DFT results

We ran Boltzmann equation in r²SCAN+U on BaCu$_{2}$O$_{4}$ (Pnma, orthorhombic) (temperature: 300) and found that its lattice thermal conductivity along the least conductive direction at 300 K (r2SCAN+U) is 1.92 W/mK, its lattice thermal conductivity anisotropy κ$_{max}$/κ$_{min}$ at 300 K (r2SCAN+U) is 11.2, its mean relative phonon linewidth at 300 K (r2SCAN+U) is 1.8 % and its relative contribution of phonon coherences to the lattice thermal conductivity at 300 K (BTE, r2SCAN+U) is 7.27 %.